r2SCAN molecular dynamics gives the recoil ejection of Hf from the surface of reconstructed, unterminated monoclinic HfO₂ (001) (kick 50° from the outward normal at a random open azimuth to the Hf atom, which has 5 Hf-O bonds to the surface and lies 0.92 Å below the highest atom, 1.06 nm² cell at 0 K, one trajectory after a recoil of 41.04 eV, the departing fragment being the kicked atoms with any ligands that hung on them, less any that have broken away) (remark: may be off, as the trajectory didn't conserve energy well) a rise of the departing fragment (at 12.3 fs) of 0.52 Å, a rise of the departing fragment (at 25.65 fs) of 1.06 Å, a rise of the departing fragment (at 38.64 fs) of 1.53 Å, a rise of the departing fragment (at 54.2 fs) of 2.03 Å, a rise of the departing fragment (at 71 fs) of 2.51 Å and a rise of the departing fragment (at 90.57 fs) of 3.01 Å.